Simulation summary

Within r2SCAN, (100) cleavage through a layer of substitutional Ag on Mo sites in Mo (Im-3m, #229) (silver sheet concentration 2.52/nm², equivalent to 1 in every 4 primitive planar cells, neutral supercell, split at an interlayer distance of 1.58 Å) (remark: not checked against measurements; r2SCAN probably overstates the clean faces' magnetism) is found to have a rigid ΔW_sep per Ag atom (doped minus pure crystal) of -2.94 eV, a maximum traction under rigid separation of 36.8 GPa and a relative change in cohesive strength (peak traction) vs. the pure crystal of -14.2 %.